DFT results

According to r2SCAN on r2SCAN+rVV10 geometries, an N atom (in C16H41HfN4; bonded to H, 2 C and Hf; donating an H bond to O) of reacted Hf(NEt2)4 (turned into C16H41HfN4 (with H from the slab, on O)) on a-SiO₂ with OH coverage of 4.1 nm⁻² (coverage 0.34 × 10¹⁴ cm⁻²) (remark: one small patch, and a learned potential made the glass; the surface is metastable, as it has a lower form; other products may be lower) has a ground-state Bader charge of N of -1.18 e, a net Bader charge of the core-ionized nitrogen atom, core-hole charge included of -1.20 e and an extra electrons in the adsorbate's Bader volumes with the core hole relative to the ground state (overestimate of charge transfer) of 0.06.
According to HSE06, a •Si≡O_3 centre near the Si(001)/SiO₂ interface (model 3) (3.6 Å into the amorphous SiO2 from interface 2, total charge 0, reaction: Si-H + HF → Si-F + H2) (remark: one path at one site in one model; not checked against measurements) has an E(initial) w.r.t. isolated passivated site (q = 0) + gas-phase HF of -0.32 eV, an energy of the reaction end point, taking the isolated charge-neutral passivated site plus HF(g) as zero of -1.16 eV and a reaction energy at infinite separation of reactants and products of -1.29 eV.